Calculated properties

| crystal | symmetry | system | functional | remark | result |
|---|---|---|---|---|---|
| Cu₃AuCa₂Ge₄ | P-4m2 | neutral Au_Ge (site 1 of 3), 30-atom supercell | HSEsol | - | density of states N(E) averaged over approximately E_F ± 0.4 eV 0.321 states/eV per atom |
| Sc₅As₄S (110) surface | I4/m | 12.0 Å thick | r2SCAN+SOC | doubtful: it includes the strain energy of another functional's geometry | γ_surf 1.20 J m-2 |
| ZrTi5C6 | P-3m1 | - | optB88-vdW | - | density of states N(E) averaged over approximately E_F ± 0.4 eV 0.166 states/eV per atom |
| Sn₂GaPtBa | I4mm | Sb_Sn, doped with 25% antimony | vdW-DF | - | density of states N(E) averaged over approximately E_F ± 0.4 eV 0.354 states/eV per atom |